Calculated properties

formula & space group & case & theory & remark & result \\
\hline
BaS3 (barium trisulfide) & Aea2 & Se_S defect (5-fold site), 1 in 24 & HSE06 & - & length of lattice vector a 7.113 Å; unit cell dimension b 8.522 Å; c-axis lattice parameter 7.666 Å; ⟨d⟩ from the doped site to its 2 NNs 2.209 Å; atomic volume change ΔΩ/Ω_0 0.488 % \\
Fe3GaAl2 & P4/mmm & Mn substituting for Fe (14-fold site), 1 in 12 & r2SCAN & doubtful: the average over energy may be far from the value at the Fermi level itself, and can even change the other way & degree of spin polarisation around E_F -37.66 % \\
Cu2HgGeS2Te2 (1 1 0) surface & Fmm2 & 8.7 Å film & PBEsol & - & average nearest-neighbor distance 2.353 Å; slab thickness between the outermost nuclei 8.234 Å; minimum atomic pair distance r_min 2.181 Å \\
NbTe2Se & Pm & - & HSE06+D3(BJ) & doubtful: it includes the strain energy of another functional's geometry & heat of formation -0.47 eV atom⁻¹ \\
CdZn4Te5 & Cm & - & bond-order (force field) & without LO-TO splitting & ω_max(Γ) 240 1/cm \\
Ag2CuAl2 & R-3m & neutral Cu interstitial, 35-atom cell, from the pure elements & PBEsol & doubtful: this method may have relaxed the cell to another structure than the given one & formation energy E_f 0.87 eV \\
Co4PdAl5 (1 1 0) surface & P4/mmm & 7.9 Å film & BEEF-vdW & - & DOS within ~0.2 eV of E_F 0.742 states/eV per atom \\
LaYFe2CSi2 & Cm & - & OFR2 & - & DOS within ~0.4 eV of E_F 0.510 states/eV per atom \\
Ba2Ir3AgSn4 & C222 & Al substituting for Sn (site 1 of 3), 1 in 12 & r2SCAN+SOC & - & DOS within ~0.4 eV of E_F 0.656 states/eV per atom \\
PtGeS2Se & C2/m & P_S defect (2-fold site), 5% P & rVV10 & - & calculated occupied-unoccupied gap 0.226 eV \\
FrCrSe2 & - & (11-20)-oriented slab, about 8 Å thick (on the ordered crystal's own axes), with Na for the outermost Fr & HISS & - & electron affinity (EA) 3.55 eV \\
Zr2TiRuN4 & P21/m & (100) surface, 10.2 Å film & HSEsol & - & E_vac − E_F 4.41 eV \\
Zn3CdGe2Pb2As8 & C2 & - & HSE06 & - & DOS within ~0.4 eV of E_F 0.076 states/eV per atom \\
Zr2TaNbN4 & P3m1 & V_Nb^{×} defect, 32-atom cell, from the pure elements & r2SCAN & - & formation energy E_f 2.76 eV \\
Bi4S3Se3 & Pmc21 & (110) surface, 7.8 Å film & LDA & doubtful: it includes the strain energy of another functional's geometry & specific surface energy 0.48 J/m2 \\
Co4AsP3S4 & Cm & - & PBEsol & - & heat of formation -0.66 eV atom⁻¹ \\
NiTeO & P4/nmm & Al_Ni defect, 1 in 8 & HSE06 & doubtful & net magnetic moment of the simulation cell (spin only) 10.53 μ_B \\
La4Pt4MgIn & P4/m & - & PET-OMAD-S (machine-learned potential) & - & speed of sound (shear waves, polycrystal) 1.272 km/s; Debye temperature (elastic) 148.4 K \\
La2YScO6 & P21/c & - & PBEsol & - & bulk modulus B_0 156 GPa \\
VSn3SSe7 & Pm & - & LDA & - & total magnetic moment per atom 0.07 μB per atom \\
LaIrRhAs2 (1 0 0) surface & P4/nmm & 6.5 Å film & HISS & doubtful: it includes the strain energy of another functional's geometry & specific surface energy 1.20 J/m2 \\
LaZn3N3 & P63/mmc & V_Zn^{×} defect (3-fold site), 42-atom cell & r2SCAN & doubtful: the moment doesn't fit the electron count, so bands are partly filled on this k-mesh & net magnetic moment of the simulation cell (spin only) 1.752 μ_B; maximum atom-resolved spin moment 0.378 μ_B \\
MgCd5S2Se4 & R3 & As substituting for Se (next to 3 Cd and 1 Mg), 1 in 8 & vdW-DF2 & doubtful: it includes the strain energy of another functional's geometry & substitutional energy 2.11 eV \\
Ta2PdS6 & C2/m & - & TM & - & DOS within ~0.4 eV of E_F 0.127 states/eV per atom \\
Rh3Ga & Pm-3m & (111) surface, 6.6 Å film & r2SCAN+SOC & - & specific surface energy 1.61 J/m2 \\
Heusler HfAu2In & - & Zn_In defect, 1 in 8 & SCAN+rVV10 & doubtful: it includes the strain energy of another functional's geometry & substitutional energy -0.35 eV \\
SrAg2GaSi & - & (100)-oriented slab, about 9 Å thick (on the ordered crystal's own axes), with Pd for the outermost Ag & HSE06 & - & DOS within ~0.2 eV of E_F 0.367 states/eV per atom \\
Mg2Cd3S2Se3 (0 1 0) surface & Cm & 6.3 Å film & HISS & - & electron affinity (EA) 3.41 eV \\
Rb2CuF5 & P4/mmm & - & HSE06 & - & length of lattice vector a 6.267 Å; c-axis lattice parameter 3.853 Å \\
V2CrCo & P4/mmm & - & r2SCAN & doubtful & degree of spin polarisation around E_F 63.63 %; maximum atom-resolved spin moment 1.256 μ_B \\
Mg2CdS3 (0 1 0) surface & Fdd2 & 18.1 Å film & PBEsol & - & E_vac − E_VBM 6.42 eV \\
NiBi2O6 (0 0 1) surface & P42/mnm & 4.9 Å film & r2SCAN & - & DOS within ~0.2 eV of E_F 0.579 states/eV per atom; degree of spin polarisation around E_F -99.87 %; maximum atom-resolved spin moment 0.485 μ_B \\